- BaNiSnGe2 in I4mm: DFT (PBEsol) mean density of states in a window of roughly ±0.2 eV centred on E_F 0.384 states/eV per atom
- Mo3NP in Cmcm, fixed Cr3NP cell: r2SCAN meta-GGA mean density of states in a window of roughly ±0.2 eV centred on E_F 0.516 states/eV per atom
- W5Mn3 in P4/mmm: r2SCAN meta-GGA mean density of states in a window of roughly ±0.2 eV centred on E_F 0.963 states/eV per atom, degree of spin polarisation around E_F 66.30 %, largest atomic spin magnetic moment 2.447 μB
- RhAgNiAl5 in P3m1: HSE12s mean density of states in a window of roughly ±0.2 eV centred on E_F 0.197 states/eV per atom